First-principles data

## substrate-free film of 2 cation layers cut parallel to (001) from crystalline GeO2 of the α-PbO2 structure type (Pbcn), 4.3 x 5.3 x 4.8 Å reference cell for hkl, uncovered surfaces
r²SCAN+rVV10 results
remark: not checked against measurements
energy of the crystal that it was cut from relative to the bulk rutile (P42/mnm) phase: 99.7 meV per cation

## substrate-free film of 2 cation layers cut parallel to (100) from crystalline TiO2 of the α-PbO2 structure type (Pbcn), 4.5 x 5.5 x 4.9 Å reference cell for hkl, uncovered surfaces
r²SCAN on r²SCAN+rVV10 geometries results
remark: not checked against measurements; these methods wrongly put other TiO2 phases below rutile
energy of the crystal that it was cut from relative to the bulk rutile (P42/mnm) phase: -19.5 meV per cation